{"compound": "Ba4Ge3S9Cl2", "space_group": "P63", "method": "r2SCAN+rVV10", "electrons per atom (filled shells, Ba 5p)": 6.0, "band centre from the valence band top (filled shells, Ba 5p) [eV]": -11.51, "electrons per atom (filled shells, Ge 4s)": 1.2, "band centre from the valence band top (filled shells, Ge 4s) [eV]": -9.60, "electrons per atom (filled shells, Ge 4p)": 2.2, "electrons per atom (filled shells, S 3p)": 4.8}
{"compound": "Ga3PtSr2Zn4", "space_group": "P-4m2, tetragonal", "method": "r²SCAN", "states at Fermi level with spin-orbit coupling [per eV per atom]": 0.36}
{"compound": "MgP2Pt7Sn2", "space_group": "I4/mmm, tetragonal", "method": "r²SCAN", "colour CIELAB (L*)": 81, "colour CIELAB (a*)": 0.00, "colour CIELAB (b*)": 1, "colour CIELAB (C*)": 1}
{"compound": "NaGdCr2O8", "space_group": "I-4m2", "method": "r²SCAN", "field gradient Vzz (Na) [×10²¹ V/m²]": 0.56, "field gradient's asymmetry (Na)": 0.00, "quadrupole coupling size (Na) [MHz]": 1.40, "highest NQR line (Na) [MHz]": 0.698, "field gradient Vzz (Gd) [×10²¹ V/m²]": 2.72, "field gradient's asymmetry (Gd)": 0.00}
{"compound": "FGaO4S", "space_group": "P-1, triclinic", "method": "r²SCAN", "electron mass (at 13° from the normal to the bc plane) [m_e]": 0.51, "electron mass (at 18° from the normal to the ab plane) [m_e]": 0.58, "electron mass (at 13° from b) [m_e]": 0.73}
{"compound": "La2PSe", "space_group": "R-3m, rhombohedral", "method": "r2SCAN+rVV10", "band centre from the Fermi level (filled shells, Se 4p) [eV]": -4.10}
{"compound": "Ba5Zn5Ga2", "space_group": "C2/m", "method": "r²SCAN", "field gradient Vzz (Ga) [×10²¹ V/m²]": -4.53, "field gradient's asymmetry (Ga)": 0.46, "quadrupole coupling size (Ga) [MHz]": 18.7, "highest NQR line (Ga) [MHz]": 9.69}
{"compound": "AsSnV6", "space_group": "Pm-3, cubic", "method": "r²SCAN", "bulk modulus [GPa]": 189}